DFT results

formula & system & theory & remark & charge state of the F atom by Bader charge partitioning [e] \\
\hline
F interstitial in a monoclinic HfO2(010) stack sandwiched between TiN(001) electrodes, with 7.5 more O atoms per nm² & within the electrode, d = 2.4 Å from interface 1, 9.4×10¹³ cm^-2 & DFT-HSE06 & one site in one model; the defect moves or rebonds away from this site & -0.89 \\